Calculated properties

When a neutral Ge-on-Co antisite defect (Ge(Co)) (next to 7 Co and 6 Ge) in Co5Ge3 [Cmmm, No. 65] (32 atoms per supercell) is calculated with PBEsol, the D(E) averaged from about 0.4 eV below to about 0.4 eV above E_F is 0.769 states/eV per atom, the spin polarization near the Fermi level is -0.93 % and the maximum local spin moment is 0.080 μ_B.
We ran SG4 on GaPt3Zn2Zr3 [Amm2, No. 38] and found that its D(E) averaged from about 0.4 eV below to about 0.4 eV above E_F is 0.571 states/eV per atom.
We ran LDA on CNNbTa [P6_3mc, No. 186] and found that its D(E) averaged from about 0.4 eV below to about 0.4 eV above E_F is 0.316 states/eV per atom.
We ran r2SCAN+SOC on an As-on-Si substitution (As(Si)) (site 5 of 8) in CGeSi8 [Imm2, No. 44] (sublattice concentration 1/40) and found that its D(E) averaged from about 0.4 eV below to about 0.4 eV above E_F is 0.128 states/eV per atom.
When D011 Al3Ni is calculated with BEEF-vdW, the D(E) averaged from about 0.4 eV below to about 0.4 eV above E_F is 0.286 states/eV per atom.
When In substituting for Al in Ca3Al2Si2 [C2/m] (1 in 10) is calculated with r2SCAN, the D(E) averaged from about 0.4 eV below to about 0.4 eV above E_F is 0.278 states/eV per atom.
When TiTaSe4 [P-1] is calculated with r2SCAN+rVV10, the D(E) averaged from about 0.4 eV below to about 0.4 eV above E_F is 0.463 states/eV per atom.
We ran HSEsol on C2Ge2Sc3Zr [P3m1, No. 156] and found that its D(E) averaged from about 0.4 eV below to about 0.4 eV above E_F is 0.206 states/eV per atom.
When Ag3AlCu3 [R3m, No. 160] is calculated with HSEsol, the D(E) averaged from about 0.4 eV below to about 0.4 eV above E_F is 0.223 states/eV per atom.
We ran TASK on N5Ta3V2 [P-6m2, No. 187] and found that its D(E) averaged from about 0.4 eV below to about 0.4 eV above E_F is 0.076 states/eV per atom.
We ran PBEsol on a Hf-on-Ta substitution (Hf(Ta)) (site 3 of 4) in C3Ta4V2 [P3m1, No. 156] (sublattice concentration 1/16) and found that its D(E) averaged from about 0.4 eV below to about 0.4 eV above E_F is 0.487 states/eV per atom.
When Pd6InSb [P-6m2] is calculated with r2SCAN, the D(E) averaged from about 0.4 eV below to about 0.4 eV above E_F is 0.396 states/eV per atom.
We ran PBEsol on Ge7Rh5 [I4mm, No. 107] and found that its D(E) averaged from about 0.4 eV below to about 0.4 eV above E_F is 0.413 states/eV per atom.
When a neutral Si-on-Ga antisite defect (Si(Ga)) in GaPtSi [F-43m, No. 216] (48 atoms per supercell) is calculated with r2SCAN (remark: doubtful), the D(E) averaged from about 0.4 eV below to about 0.4 eV above E_F is 0.358 states/eV per atom.
We ran r2SCAN on a neutral Ba vacancy defect (Vac(Ba)) in Au4Ba2In3Sb [P-4m2, No. 115] (30 atoms per supercell) and found that its D(E) averaged from about 0.4 eV below to about 0.4 eV above E_F is 0.464 states/eV per atom.
We ran optPBE-vdW on Zn substituting for Cu (next to 8 Cu) in beta1-Cu3Al [Fm-3m] (4.17% Zn) and found that its D(E) averaged from about 0.4 eV below to about 0.4 eV above E_F is 0.277 states/eV per atom.